According to r2SCAN+rVV10 with PBEsol's Born charges and ε∞, Sr5Sn4O13 in No. 36 (remark: not checked against measurements) has a static relative permittivity (at 0 K) of 15.8.
According to r2SCAN+rVV10 with PBEsol's Born charges and ε∞, Ba5Sn4O13 in No. 139 has a static relative permittivity (at 0 K) of 17.5.